DFT results

Task: estimate the r2SCAN result for Co$_{2}$Fe$_{8}$Ge (C2/m, #12).
Answer: mean Bader charge (Fe) 0.09 e, mean Bader charge (Co) -0.17 e and mean Bader charge (Ge) -0.41 e

Q: What does r2SCAN+rVV10 give for C$_{22}$H$_{28}$MgN$_{2}$O$_{10}$ (P$\bar{1}$, #2)?
A: The mean Bader charge (N) is -1.36 e, the mean Bader charge (H) is 0.27 e, the mean Bader charge (Mg) is 1.76 e, the mean Bader charge (C) is 0.28 e and the mean Bader charge (O) is -1.28 e.

Task: estimate the r2SCAN+rVV10 result for Tb$_{2}$SmK$_{3}$S$_{6}$ (C2/m, #12).
Answer: mean Bader charge (K) 0.80 e, mean Bader charge (Sm) 1.95 e, mean Bader charge (Tb) 1.96 e and mean Bader charge (S) -1.38 e

Task: estimate the r2SCAN result for Sn$_{2}$Sr$_{5}$ (C2/c, #15).
Answer: mean Bader charge (Sn) -2.62 e